monoclinic zirconia (No. 14), Cr-for-Zr substitution (Cr(Zr)), with the pure elements as reservoirs
functional: r²SCAN with HSE06 band edges
remark: not checked against measurements
E_form (E_F at midgap): 5.39 eV
thermodynamically stable charge state at E_F = E_VBM + E_g/2: -1 e

β-MoSi2 (P6222), interstitial Na, with the pure elements as reservoirs
functional: DFT-HSE06
remark: an unsure finite-size correction; a lower state may be missing; not checked against measurements
E_form (E_F at midgap): 8.66 eV
thermodynamically stable charge state at E_F = E_VBM + E_g/2: 0.00 e
formation energy E_f of the defect with charge +1 for a Fermi level at the top of the valence band: 8.44 eV
formation energy E_f of the defect with charge 0 for a Fermi level at the top of the valence band: 8.66 eV

GeAsSe (Pnna), interstitial B, with the pure elements as reservoirs
functional: r²SCAN+rVV10 with HSE06 band edges
remark: a lower state may be missing; the guest may have taken a host atom's site; not checked against measurements
E_form (E_F at midgap): 2.09 eV
thermodynamically stable charge state at E_F = E_VBM + E_g/2: 1 e

m-hafnium oxide, In-for-Hf substitution (In(Hf)), with the pure elements as reservoirs
functional: rev-vdW-DF2 with HSE06 band edges
remark: not checked against measurements
E_form (E_F at midgap): 6.26 eV
thermodynamically stable charge state at E_F = E_VBM + E_g/2: -1 e

zinc-blende Ge0.5Si0.5, interstitial Ag (Ag(i)), with the pure elements as reservoirs
functional: r²SCAN with HSE06 band edges
remark: a lower state may be missing; not checked against measurements
E_form (E_F at midgap): 2.49 eV
thermodynamically stable charge state at E_F = E_VBM + E_g/2: 1 e

beta-silicon nitride, Ge-for-Si substitution (Ge(Si)), with the pure elements as reservoirs
functional: r²SCAN with HSE06 band edges
remark: not checked against measurements
E_form (E_F at midgap): 2.71 eV
thermodynamically stable charge state at E_F = E_VBM + E_g/2: 0.00 e

trigonal tellurium, interstitial Ta (Ta(i)), with the pure elements as reservoirs
functional: rev-vdW-DF2 with HSE06 band edges
remark: an unsure finite-size correction; a lower state may be missing; not checked against measurements
E_form (E_F at midgap): 1.22 eV
thermodynamically stable charge state at E_F = E_VBM + E_g/2: 1 e

α-gallium nitride, Sr-for-Ga substitution (Sr(Ga)), with the pure elements as reservoirs
functional: DFT-HSE06
remark: not checked against measurements
E_form (E_F at midgap): 2.90 eV
thermodynamically stable charge state at E_F = E_VBM + E_g/2: -1 e
formation energy E_f of the defect with charge +1 for a Fermi level at the top of the valence band: 3.56 eV
formation energy E_f of the defect with charge 0 for a Fermi level at the top of the valence band: 3.83 eV
formation energy E_f of the defect with charge -1 for a Fermi level at the top of the valence band: 4.51 eV